First-principles data

formula	system	method	remark	⁹Be Fermi contact parameter [MHz]	dipolar hyperfine coupling constant T of ⁹Be (A∥ = a_iso + 2T) [MHz]	C_Q(⁹Be) [MHz]	∫(ρ↑ − ρ↓) dV over the atom's Voronoi cell [electrons]
4H-SiC	substitutional Be on the Si site complexed with substitutional Al on the Si site, 4H polytype, charge 0, spin 1/2, on the hexagonal site of Si and the quasi-cubic site of Si, about Cs symmetry, nucleus: Be with 2 C at 1.74 to 1.80 Å, part of the defect, 2.08 Å from the atom with the most spin	r²SCAN on HSE06 geometries	the ground state is unsure; may be spin-contaminated	7.29	1.11	-1.43	0.067
wurtzite GaN	substitutional Be on the Ga site complexed with substitutional As on the N site, charge 0, spin 1/2, about Cs symmetry, nucleus: Be with 3 N at 1.73 Å and 1 As at 2.28 Å, part of the defect, 2.28 Å from the atom with the most spin	PBEsol on HSE06 geometries	-	1.33	-1.23	1.46	0.067
monoclinic Ga₂O₃	substitutional Zr on the Ga site complexed with substitutional Be on the Ga site, charge +1, spin 1/2, on the Ga site with 4 O at a mean 1.84 Å and the Ga site with 6 O at a mean 2.00 Å, about C1 symmetry, nucleus: Be with 4 O at 1.60 to 1.87 Å, part of the defect, 1.87 Å from the atom with the most spin	DD-PBE0 on HSE06 geometries	-	2.71	-1.20	1.00	-0.006